{"formula": "LuNiCuZn", "sg": "R3m", "xc": "HSE", "computed band gap [eV]": 0.00}
{"formula": "LiCuGa2Se3S", "sg": "P1", "xc": "HSE", "computed band gap [eV]": 2.32}
{"formula": "NaTe", "sg": "P6_3/mmc", "xc": "HSE", "computed band gap [eV]": 0.00}
{"formula": "tetradymite-type Bi2Te2Se", "case": "-1.5% uniaxial deformation along [1-100]", "xc": "GW (G0W0 from r²SCAN)", "computed band gap [eV]": 0.71, "expt.": "unstrained Bi2Te2Se (R-3m): band gap = 0.29 eV (maximum of Bi2Te3-Bi2Se3 solid solutions, near this composition)"}
{"formula": "Y2O3", "sg": "Pbcn", "xc": "r²SCAN+SOC", "computed band gap [eV]": 4.89, "expt.": "Y2O3 (Ia-3): band gap = 5.6 eV (approximate value)"}
{"formula": "Ru4GeSi3", "sg": "R3", "xc": "optB86b-vdW", "computed band gap [eV]": 0.17}
{"formula": "ZrPd2O6", "sg": "P-31m", "case": "+0.5% uniaxial deformation along [1-100]", "xc": "HSE", "remark": "doubtful: the k-points may have missed a band edge, or a crossing of bands", "computed band gap [eV]": 2.73}
{"formula": "S", "sg": "P3221", "case": "+3.6% shear strain between [1-100] and [11-20]", "xc": "HSE06+D3", "computed band gap [eV]": 3.44, "expt.": "unstrained S (Fddd): band gap = 2.5 eV"}
{"formula": "monoclinic LiMnO2", "xc": "HSE", "remark": "not the ground state", "computed band gap [eV]": 3.19}
{"formula": "MgMo2Pt3", "sg": "P4/mmm", "xc": "HSE", "computed band gap [eV]": 0.00}
{"formula": "HgZn2SSe2", "sg": "Imm2", "xc": "HSE", "computed band gap [eV]": 1.38}
{"formula": "Ti6PtAu", "sg": "Pm-3", "case": "in the Ti6PtIn lattice", "xc": "HSE", "computed band gap [eV]": 0.00}